Calculated properties

Within TM, Nb6InSn in Pm-3 (1 + 1 superlattice) is found to have a calculated band gap E_g of 0.00 eV.
Within r2SCAN+D3(BJ), orthorhombic aluminium (Al) in No. 63 is found to have a calculated band gap E_g of 0.00 eV. In experiments on Al (Fm-3m), the band gap is 0 eV (a metal, no gap).
tetragonal AlGaNiPtZr₈ in No. 75 (periodic 2/2 multilayer) was studied in r2SCAN, where its calculated band gap E_g equals 0.00 eV.
Within r2SCAN+rVV10, tetragonal CoIr₄Ni₂Pt in No. 115 (periodic 1/1 multilayer) is found to have a calculated band gap E_g of 0.00 eV.
Al3Ga3N3P2As in Pm (1 + 1 superlattice) was studied in PBEsol, where its calculated band gap E_g equals 0.00 eV.
triclinic AsBa₄PSb₂Sn₂ in No. 2 (periodic 2/2 multilayer) was studied in HSE06 (remark: doubtful: the gap is so narrow that the bands may be crossed or inverted), where its calculated band gap E_g equals 0.13 eV.
Within evGW@r2SCAN, monoclinic As₂In₂SSeZn₂ in No. 6 (periodic 1/1 multilayer) is found to have a calculated band gap E_g of 1.00 eV.
Within HSE06, L10 RhV is found to have a calculated band gap E_g of 0.00 eV.
Within HSE06, ZrMnZn3Hg in R3m is found to have a calculated band gap E_g of 0.00 eV.
A 2D sheet of PSe₂Ti₂ (bilayer, parallel stacking, Se over P) was studied in r2SCAN+D3(BJ), where its calculated band gap E_g equals 0.00 eV.
orthorhombic AsCaMgPSr in No. 36 was studied in HSE06, where its calculated band gap E_g equals 1.79 eV.
Within PBEsol+DMFT, 2H-chromium disulfide is found to have a calculated band gap E_g of 0.47 eV.
orthorhombic Co₂InNd in No. 51 was studied in GAM, where its calculated band gap E_g equals 0.00 eV.
Within HSE12s, a sheet of Mn2SSe2 (two layers, turned 180°, Se over Se) is found to have a calculated band gap E_g of 0.00 eV.
monoclinic As₂Ge₂K₄PSbSn₂ in No. 8 (periodic 1/1 multilayer) was studied in TASK, where its calculated band gap E_g equals 0.74 eV.
hexagonal CHfNbS in No. 187 was studied in HSE06, where its calculated band gap E_g equals 0.00 eV.